First-principles data

RhPt5Sn2 [Pbam]
functional: r2SCAN
total DOS at the Fermi energy calculated with SOC: 0.48 per eV per atom

Ca₁₀Pt₇Ge₃ (calcium platinum germanide) [P6₃/mcm, #193]
functional: r2SCAN
total DOS at the Fermi energy calculated with SOC: 0.22 per eV per atom

SrPt₄Si₁₂ (strontium platinum silicide) [Im3̄, #204]
functional: r2SCAN
total DOS at the Fermi energy calculated with SOC: 0.46 per eV per atom

intermetallic Ti₃RuIr₂ [P4/mmm, #123]
functional: r2SCAN
total DOS at the Fermi energy calculated with SOC: 0.66 per eV per atom
E_coh (SOC): 6.34 eV per atom

intermetallic Ti₄TaBi₂ [I4/mcm, #140]
functional: r2SCAN
total DOS at the Fermi energy calculated with SOC: 0.82 per eV per atom

BaAu₄As₂ (barium gold arsenide) [C2/m, #12]
functional: r2SCAN+rVV10
total DOS at the Fermi energy calculated with SOC: 0.24 per eV per atom

intermetallic Sm₂Ru₃Sn₅ [I4̄3m, #217]
functional: r2SCAN
remark: 4f levels left out
total DOS at the Fermi energy calculated with SOC: 0.84 per eV per atom

intermetallic La₃Ir₂Ga₂ [Pbcm, #57]
functional: r2SCAN
total DOS at the Fermi energy calculated with SOC: 0.54 per eV per atom

Ag₅Sb (silver antimonide) [Amm2, #38]
functional: r2SCAN
total DOS at the Fermi energy calculated with SOC: 0.28 per eV per atom

TaNb₄S₈ (tantalum niobium sulfide) [P6₃/mmc, #194]
functional: r2SCAN
total DOS at the Fermi energy calculated with SOC: 0.25 per eV per atom
E_coh (SOC): 5.63 eV per atom

intermetallic BaCuSn₃ [I4mm, #107]
functional: r2SCAN
total DOS at the Fermi energy calculated with SOC: 0.25 per eV per atom

intermetallic Mg₄IrPtAl₂ [P6̄m2, #187]
functional: r2SCAN
total DOS at the Fermi energy calculated with SOC: 0.45 per eV per atom
E_coh (SOC): 3.85 eV per atom

intermetallic YPtIn₄ [Cmcm, #63]
functional: r2SCAN
total DOS at the Fermi energy calculated with SOC: 0.23 per eV per atom

Rb₂LaOsO₆ (rubidium lanthanum osmium oxide) [Fm3̄m, #225]
functional: r2SCAN
total DOS at the Fermi energy calculated with SOC: 0.43 per eV per atom
E_coh (SOC): 5.08 eV per atom

intermetallic Pd₅Pt₅In₂ [C2/m, #12]
functional: r2SCAN
total DOS at the Fermi energy calculated with SOC: 0.82 per eV per atom

intermetallic Ca₂Au₂Zn₃ [C2/m, #12]
functional: r2SCAN
total DOS at the Fermi energy calculated with SOC: 0.43 per eV per atom

intermetallic Hf₂TiPd₃ [Cmmm, #65]
functional: r2SCAN
total DOS at the Fermi energy calculated with SOC: 0.73 per eV per atom

intermetallic HfPd₂Pt₅ [Fmmm, #69]
functional: r2SCAN
total DOS at the Fermi energy calculated with SOC: 0.84 per eV per atom

Hf2Ti3In [Pmc21]
functional: r2SCAN
total DOS at the Fermi energy calculated with SOC: 0.86 per eV per atom

intermetallic VCo₂Pt₂ [Cmcm, #63]
functional: r2SCAN
total DOS at the Fermi energy calculated with SOC: 0.64 per eV per atom
E_coh (SOC): 5.14 eV per atom

intermetallic LaNiOs [Imma, #74]
functional: r2SCAN
total DOS at the Fermi energy calculated with SOC: 0.68 per eV per atom
E_coh (SOC): 5.60 eV per atom

intermetallic Hf₆Ru₅Ir [Immm, #71]
functional: r2SCAN
total DOS at the Fermi energy calculated with SOC: 0.36 per eV per atom
E_coh (SOC): 6.98 eV per atom

intermetallic Rh₂IrSn₄ [C2/m, #12]
functional: r2SCAN
total DOS at the Fermi energy calculated with SOC: 0.40 per eV per atom

intermetallic Ag₇Sn [Fm3̄m, #225]
functional: r2SCAN
total DOS at the Fermi energy calculated with SOC: 0.21 per eV per atom

Sr2IrZn2 [C2/m]
functional: r2SCAN
total DOS at the Fermi energy calculated with SOC: 0.48 per eV per atom

intermetallic Ca₂NiPt₃Sn₄ [P4̄m2, #115]
functional: r2SCAN
total DOS at the Fermi energy calculated with SOC: 0.45 per eV per atom

Zr5Mn4Ir [P4/mmm]
functional: r2SCAN
total DOS at the Fermi energy calculated with SOC: 0.84 per eV per atom
E_coh (SOC): 4.91 eV per atom

MgHfSb [P4/nmm]
functional: r2SCAN
total DOS at the Fermi energy calculated with SOC: 0.24 per eV per atom

La₂NiPt₆Ge (lanthanum nickel platinum germanide) [C2/m, #12]
functional: r2SCAN
total DOS at the Fermi energy calculated with SOC: 0.43 per eV per atom

intermetallic Y₅Ir₂ [C2/c, #15]
functional: r2SCAN
total DOS at the Fermi energy calculated with SOC: 0.85 per eV per atom
E_coh (SOC): 5.42 eV per atom

LaPt₂Ge₃ (lanthanum platinum germanide) [I4/mmm, #139]
functional: r2SCAN
total DOS at the Fermi energy calculated with SOC: 0.58 per eV per atom

MoRh4Ir [Cmmm]
functional: r2SCAN
total DOS at the Fermi energy calculated with SOC: 0.78 per eV per atom